## NiAs-type FeTe
DFT-PBEsol results
N(E) within ~0.2 eV of EF: 1.039 states/eV per atom
spin polarization ratio near the Fermi energy: -37.27 %
largest atomic spin magnetic moment: 2.109 μB
expt.: FeTe (P4/nmm): ordered moment 2 μB (for Fe, approximate, slightly off-stoichiometric)

## alpha-quartz SiO2
DFT-PBEsol results
volumetric mass density: 2.592 g/cc
mean nearest-neighbour (NN) spacing: 1.619 angstrom
a-axis lattice constant: 4.950 angstrom
c-axis lattice parameter: 5.442 angstrom
shortest Si–X distance (X any atom): 1.619 angstrom
expt.: density 2.65 g/cm³ (β-quartz (low-temperature, trigonal), 298 K), a = 4.913 Å (low quartz (α-quartz))

## Bi3SbTe6, sheet
DFT-PBEsol results
heat of formation: -0.16 eV atom⁻¹

## Cu1 Ni2 (#139), (001)-plane biaxial strain: +2%, cell clamped out of plane
MACE-MPA-0 (machine-learned potential) results
strain energy per atom: 9.471 meV per atom
mean in-plane stress σ∥ (positive = tensile): 6.412 GPa

## La1 Nb1 O8 Si2 (#119)
HSEsol results
theoretical bandgap energy: 3.76 eV

## Si7 Sn1 (#215), uniaxial ε_[110] = +1.5%, ε⊥ = 0
PBEsol+SOC results
remark: doubtful: the gap is so narrow that the bands may be crossed or inverted
theoretical minimum direct energy gap: 0.046 eV

## Hf3 N8 Sn3 (#166)
HSE06@PBE results
theoretical minimum direct energy gap: 1.329 eV

## Co3 Mn1 (#221)
WC results
remark: not the ground state; doubtful
N(E) within ~0.2 eV of EF: 1.928 states/eV per atom
⟨vF⟩: 2.206 10⁵ m/s

## Ag3PS4 (Pmn21), +2.4% biaxial strain in the (001) plane
DFT-r2SCAN results
longest P bond length in the first coordination shell: 2.075 angstrom
out-of-plane strain normal to (001): -2.637 %

## Al9 Ta2 Ti1 (#69)
MACE-MPA-0 (machine-learned potential) results
V/N: 15.4 A^3/atom

## InVO4 (Cmmm)
DFT-PBEsol results
directional harmonic mean hole mass ⟨1/mh*⟩⁻¹: 1.889 m_e

## Nb1 S4 W1, 2D sheet, uniaxially strained in-plane by +2%, normal to a shortest lattice vector, remaining dimensions unchanged
DFT-PBE results
electron work function: 5.92 eV

## Eu1 O3 Ti1 (#221), (001) biaxial strain, ε = +1.5%
DFT-PBEsol results
largest atomic spin magnetic moment: 6.496 μB
strain energy per atom: 5.977 meV per atom
mean in-plane stress σ∥ (positive = tensile): 5.653 GPa

## Fe1 Na1 O8 Ti3 (#8)
PBE+U results
heat of formation: -3.01 eV atom⁻¹

## Al2 B6 Ru1 (#166)
DFT (LDA) results
N(E) within ~0.2 eV of EF: 0.442 states/eV per atom

## Ge1 O6 Si2 (#21)
DFT-PBEsol results
V/N: 14.6 A^3/atom